DFT (r2SCAN) gives the V_Te-H_i complex in zinc blende cadmium telluride (in the q = +1 charge state) (remark: such values missed their lab check, which had only other elements) a mean initial-state Cd 3d binding energy shift of 2 atoms at 5.0 Å from the defect centre, relative to the pristine crystal of 0.15 eV and a mean initial-state Te 3d binding energy shift of 4 atoms at 5.1 Å from the defect centre, relative to the pristine crystal of 0.36 eV.